Simulation summary

Formula & Symmetry & Case & Method & Remark & Electron effective mass [m_e] & lab value \\
\hline
monoclinic O₃Y₂ & - & (010) plane strained biaxially by +4.5% & PBEsol & - & 1.05 & - \\
CoI₃In & C2/m, no. 12 & - & r²SCAN+rVV10 & doubtful & 2.60 & - \\
CdK₂SiTe₄ & Fmm2, no. 42 & - & r2SCAN & - & 0.57 & - \\
GaI₄In₂K & P2/m, no. 10 & - & PBEsol & doubtful & 0.27 & - \\
Cd₂InO₆Sb & R3, no. 146 & - & TASK & - & 0.23 & - \\
Mo₃S₆Se₂W & Imm2, no. 44 & under an applied pressure of 1 GPa & GFN1-xTB (tight binding) & doubtful: it relaxed to a cell whose proportions differ from the given one's by over 8% & 0.84 & - \\
AsNa₆PS₈ & Pm, no. 6 & +1% [001] uniaxial strain & vdW-DF-cx & doubtful & 1.94 & - \\
zinc blende CdS & F-43m, no. 216 & +2% [110] uniaxial strain & mTASK & - & 0.22 & unstrained CdS (hexagonal, P63mc): electron mass = 0.21 m_e \\
As₃H₄MnNS₆ & R3, no. 146 & (0001) plane strained biaxially by +0.75% & HSE06 & - & 0.90 & - \\
Ga2O3 & C2/m & - & r2SCAN & - & 0.26 & Ga2O3 (β, C2/m): electron mass = 0.28 m_e (isotropic average, n-type, optical Hall effect) \\
C₈H₇PO₂ & P2₁, no. 4 & - & r2SCAN & - & 4.57 & - \\
O₁₂Pb₂W₂Y₂Zn & R-3, no. 148 & - & r2SCAN & - & 1.85 & - \\
F₄O₅Pb₃Ti₂ & I4/mmm, no. 139 & - & r2SCAN & - & 0.67 & - \\
GaO₆Y₃ & Cmc2₁, no. 36 & (001) plane strained biaxially by +1% & PBEsol & - & 0.45 & - \\
C₄H₆O₂ & Fdd2, no. 43 & - & PBEsol+D3(BJ) & - & 1.61 & - \\
AuSbS2 & Pnma & at 3 GPa & PBEsol & - & 0.40 & - \\